r2SCAN+rVV10 run on YSi₂ (001) (I4₁/amd)/Hf₂S (0001) (P6₃/mmc) interface finished: interface separation energy = 3.66 J m-2, shortest nearest-neighbour distance across the interface = 2.61 Å, ΔΦ (YSi₂ relative to Hf₂S) = 0.115 eV
r2SCAN+rVV10 run on Fm-3m CdF2(110) on R3m GeTe(11-20), fit 2 finished: interface separation energy = 0.486 J m-2, shortest nearest-neighbour distance across the interface = 1.96 Å, interface dipole potential step ΔV = -0.809 eV
r2SCAN+rVV10 run on F-43m AlAs(110) on P21/m In6S7(100) finished: interface separation energy = 1.01 J m-2, shortest nearest-neighbour distance across the interface = 2.23 Å, interface dipole potential step ΔV = -0.345 eV
r2SCAN+rVV10 run on Pm-3m YbHg(110) on Fm-3m TiC(100) finished: interface separation energy = 2.00 J m-2, shortest nearest-neighbour distance across the interface = 2.37 Å, ΔΦ (YbHg relative to TiC) = -1.18 eV
r2SCAN+rVV10 run on RhSi (100) (P2₁3)/Bi₂Se₃O₁₀ (110) (C2/c) interface (remark: this method failed a lab check: work of separation) finished: interface separation energy = 0.591 J m-2
r2SCAN+rVV10 run on Ibam Ba2ZnSb2(110) on P-3m1 SnSe2(0001) finished: interface separation energy = 0.683 J m-2, shortest nearest-neighbour distance across the interface = 3.11 Å, interface dipole potential step ΔV = -2.88 eV
r2SCAN+rVV10 run on CuBS₂ (101) (I4̄2d)/TaON (100) (P2₁/c) interface finished: interface separation energy = 0.615 J m-2, shortest nearest-neighbour distance across the interface = 1.92 Å, interface dipole potential step ΔV = -0.155 eV
r2SCAN+rVV10 run on P42/nmc ZrO2(001) on Fm-3m LiF(100) finished: interface separation energy = 0.481 J m-2, shortest nearest-neighbour distance across the interface = 2.00 Å, interface dipole potential step ΔV = 1.19 eV
r2SCAN+rVV10 run on Pm-3m SrTl(111) on P63/mmc Al5C3N(0001) (remark: this method failed a lab check: work of separation) finished: interface separation energy = 0.880 J m-2
r2SCAN+rVV10 run on AlAs (110) (F4̄3m)/Si (110) (Fd3̄m) interface, coincidence cell 3 finished: interface separation energy = 1.88 J m-2, shortest nearest-neighbour distance across the interface = 2.38 Å, interface dipole potential step ΔV = -0.439 eV
r2SCAN+rVV10 run on WS₂ (0001) (P6₃/mmc)/Cu₂CdSiSe₄ (110) (Pmn2₁) interface finished: interface separation energy = 0.238 J m-2, shortest nearest-neighbour distance across the interface = 3.20 Å, interface dipole potential step ΔV = -0.0461 eV
r2SCAN+rVV10 run on Zr₅Te₄ (100) (I4/m)/W (110) (Im3̄m) interface finished: interface separation energy = 1.85 J m-2, shortest nearest-neighbour distance across the interface = 2.64 Å, ΔΦ (Zr₅Te₄ relative to W) = -1.51 eV
r2SCAN+rVV10 run on Ag (110) (Fm3̄m)/CdSiAs₂ (101) (I4̄2d) interface (remark: this method failed a lab check: work of separation) finished: interface separation energy = 1.23 J m-2
r2SCAN+rVV10 run on BaTe (100) (Fm3̄m)/RbBr (100) (Fm3̄m) interface finished: interface separation energy = 0.485 J m-2, shortest nearest-neighbour distance across the interface = 3.45 Å, interface dipole potential step ΔV = 0.759 eV
r2SCAN+rVV10 run on Sc₂C (0001) (P3̄m1)/LaPt₂ (111) (Fd3̄m) interface finished: interface separation energy = 2.79 J m-2, shortest nearest-neighbour distance across the interface = 2.84 Å, ΔΦ (Sc₂C relative to LaPt₂) = 0.542 eV
r2SCAN+rVV10 run on CuNbO₃ (021) (C2/m)/BaHCl (101) (P4/nmm) interface finished: interface separation energy = 1.19 J m-2, shortest nearest-neighbour distance across the interface = 1.49 Å, interface dipole potential step ΔV = 0.615 eV
r2SCAN+rVV10 run on Pnma SrH2(100) on F-43m CuBr(110) finished: interface separation energy = 1.04 J m-2, shortest nearest-neighbour distance across the interface = 1.50 Å, interface dipole potential step ΔV = -0.602 eV
r2SCAN+rVV10 run on NaHF₂ (011̄2) (R3̄m)/Al₂O₃ (011̄2) (R3̄c) interface finished: interface separation energy = 1.11 J m-2, shortest nearest-neighbour distance across the interface = 1.90 Å, interface dipole potential step ΔV = -2.73 eV
r2SCAN+rVV10 run on YbIn (111) (Pm3̄m)/Cu₃Al (100) (Pmmn) interface finished: interface separation energy = 2.29 J m-2, shortest nearest-neighbour distance across the interface = 2.62 Å, ΔΦ (YbIn relative to Cu₃Al) = -0.560 eV
r2SCAN+rVV10 run on HoS (100) (Fm3̄m)/NbIr₃ (100) (Pm3̄m) interface, coincidence cell 2 finished: interface separation energy = 2.96 J m-2, shortest nearest-neighbour distance across the interface = 2.44 Å, ΔΦ (HoS relative to NbIr₃) = -2.71 eV
r2SCAN+rVV10 run on Al (111) (Fm3̄m)/BaAg₂ (011) (Imma) interface finished: interface separation energy = 1.37 J m-2, shortest nearest-neighbour distance across the interface = 2.61 Å, ΔΦ (Al relative to BaAg₂) = 1.87 eV
r2SCAN+rVV10 run on P63mc KSnAs(10-10) on F-43m ZnTe(100), fit 2 finished: interface separation energy = 0.559 J m-2, shortest nearest-neighbour distance across the interface = 2.42 Å, interface dipole potential step ΔV = -0.691 eV
r2SCAN+rVV10 run on BN (0001) (P6₃/mmc)/MgMoN₂ (0001) (P6₃/mmc) interface finished: interface separation energy = 0.182 J m-2, shortest nearest-neighbour distance across the interface = 2.54 Å, interface dipole potential step ΔV = -1.39 eV
r2SCAN+rVV10 run on Immm V3B4(001) on Fm-3m TiN(100) finished: interface separation energy = 5.98 J m-2, shortest nearest-neighbour distance across the interface = 1.97 Å, ΔΦ (V₃B₄ relative to TiN) = 1.28 eV